chalcopyrite As2GeZn (I-42d), +2.4% uniaxial strain along [100]; DFT-PBEsol; strain-induced change in total energy: 2.896 meV per atom; uniaxial stress σ (positive in tension): 1.780 GPa
Bi2FeNiZr4 (Pm); DFT-r2SCAN; Bi-site bond distance averaged over the first neighbor shell: 2.937 angstrom